Simulation summary

Ir2 Se1 Sn1 Te2 (space group P2_1, #4) | r²SCAN+rVV10 | volume per atom: 21.2 Å³ per atom